Calculated properties

1. monoclinic C₁₃H₅F₅O₂ (P2₁, #4): HSE06 theoretical band gap 2.8 eV
2. Mn5Fe3 (Cmmm): r2SCAN reflectance (450 nm) 54 %, reflectance (550 nm) 62 %, reflectance (633 nm) 62 %, reflectance (650 nm) 62 %